formula  case  theory  remark  result
InGaZnO4 in the amorphous phase  O atom (bonded to 3 In and 1 Zn at 2.02 to 2.27 Å), defect-free, quenched sample 2  r²SCAN with semicore states  such values missed their lab check; a learned potential made the glass  ¹⁷O C_Q 0.63 MHz
amorphous 2:1:1 indium-gallium-zinc oxide  O atom (bonded to 2 In and 1 Ga; 2.91 Å from the defect) at interstitial H (charge -1; as H on metal; nearest metals Zn at 1.7 Å, Zn at 1.7 Å, In at 2.5 Å, Ga at 3.0 Å and Zn at 3.2 Å)  HSE06 on r²SCAN geometries  such values missed their lab check; a learned potential made the glass; usually not the lowest form at this charge  ¹⁷O C_Q 4.25 MHz
a-In-Ga-O (cation ratio In:Ga = 3:1)  O atom (bonded to 4 In; 3.98 Å from the defect) at an O vacancy (charge +2; the missing O was bonded to 3 In; nearest metals In at 2.3 Å, In at 2.4 Å, In at 2.5 Å, In at 2.8 Å and Ga at 3.7 Å)  r2SCAN meta-GGA  such values missed their lab check; a learned potential made the glass  ¹⁷O C_Q 3.07 MHz; EFG asymmetry parameter η 0.52
amorphous 2:1:2 indium-gallium-zinc oxide  O atom (bonded to 1 In and 3 Zn at 1.91 to 2.15 Å), defect-free, quenched sample 3  r²SCAN with semicore states  such values missed their lab check; a learned potential made the glass; the sign means little, as η is near 1  ¹⁷O C_Q 2.49 MHz
amorphous 2:1:3 indium-gallium-zinc oxide  O atom (bonded to 2 In, 1 Ga and 1 Zn; to 1 In, 1 Ga and 2 Zn without the defect; 2.58 Å from the defect) at an O vacancy holding one H (charge +1; as H on metal; the missing O was bonded to 2 In and 2 Zn; nearest metals In at 1.9 Å, Zn at 1.9 Å, In at 2.4 Å, Zn at 2.4 Å and Zn at 3.7 Å)  HSE06 on r²SCAN geometries  such values missed their lab check; a learned potential made the glass; the sign means little, as η is near 1  ¹⁷O C_Q 3.62 MHz
amorphous 5:1:3 indium-gallium-zinc oxide  O atom (bonded to 2 In and 2 Zn at 2.00 to 2.21 Å), defect-free, quenched sample 4  r²SCAN with semicore states  such values missed their lab check; a learned potential made the glass  ¹⁷O C_Q -3.13 MHz
amorphous 4:2:3 indium-gallium-zinc oxide  O atom (bonded to 3 In; 3.84 Å from the defect) at an O vacancy (charge 0; the missing O was bonded to 3 In; nearest metals In at 1.6 Å, In at 2.0 Å, In at 2.2 Å, Ga at 3.0 Å and Zn at 3.2 Å)  r2SCAN meta-GGA  such values missed their lab check; a learned potential made the glass  ¹⁷O C_Q 6.06 MHz; EFG asymmetry parameter η 0.20
a-In-Zn-O (cation ratio In:Zn = 2:1)  O atom (bonded to 1 In and 2 Zn; to 2 In and 2 Zn without the defect; 3.34 Å from the defect) at an O vacancy (charge +2; the missing O was bonded to 3 In; nearest metals In at 2.2 Å, In at 2.4 Å, In at 2.6 Å, In at 3.2 Å and Zn at 3.3 Å)  LAK on r²SCAN geometries  such values missed their lab check; a learned potential made the glass  ¹⁷O C_Q 4.04 MHz